{"compound": "arsenic dangling bond backed by one indium and two gallium atoms in the vicinity of the Al2O3/In0.5Ga0.5As(110) interface", "system": "1.0 Å into the In0.5Ga0.5As from interface 1, the upper (110) face of In0.5Ga0.5As against Al2O3, total charge 0, reaction: As• + NH3 → As-NH2 + H", "method": "RPBE", "remark": "one path at one site in one model; the released atom ends up bonded, not free; an end point may not be fully relaxed; not checked against measurements", "energy of the final state relative to the neutral dangling bond alone and NH3 in the gas [eV]": 2.16}